Simulation summary

A defect pair of an interstitial Fe atom and Ga at a substitutional site (Fe_i–Ga_Si) in diamond cubic Si (charge +1, spin 2, about Cs symmetry, nucleus: Fe with 1 Ga at 2.43 Å and 9 Si at 2.46 to 2.89 Å, part of the defect and with the most spin) was studied in PBEsol on HSE06 geometries, where its spin density integrated over the atom's Voronoi cell equals 2.368 electrons.